Computed values

formula & symmetry & system & functional & remark & ⁶¹Ni anisotropic hyperfine interaction constant b (A$_∥$ = a + 2b) [MHz] \\
\hline
zircon-type hafnium silicate & - & Hf-site Ni, charge 0, spin 1, about C1 symmetry, nucleus: Ni with 6 O at 2.02 to 2.21 Å, part of the defect and with the most spin & PBEsol on HSE06 geometries & transition-metal guests' couplings missed their lab check; the orbital term is left out, and may be large & 3.22 \\
BN (boron nitride) & F-43m, cubic & B-site Ni, charge 0, spin 3/2, about Td symmetry, nucleus: Ni with 4 N at 1.79 Å, part of the defect and with the most spin & r²SCAN on HSE06 geometries & transition-metal guests' couplings missed their lab check; the orbital term is left out, and may be large & 0.00 \\
rutile titanium dioxide & - & Ti-site Ni, charge -1, spin 1/2, about C2h symmetry, nucleus: Ni with 6 O at 1.91 to 2.05 Å, part of the defect and with the most spin & r²SCAN on HSE06 geometries & transition-metal guests' couplings missed their lab check; the orbital term is left out, and may be large & -65.0 \\
Si$_2$N$_2$O (disilicon dinitride oxide) & Cmc2$_1$, orthorhombic & Si-site Ni, charge -2, spin 1, about C1 symmetry, nucleus: Ni with 1 O at 1.88 Å and 3 N at 1.93 to 1.96 Å, part of the defect and with the most spin & DFT-HSE06 & transition-metal guests' couplings missed their lab check; the orbital term is left out, and may be large & 10.5 \\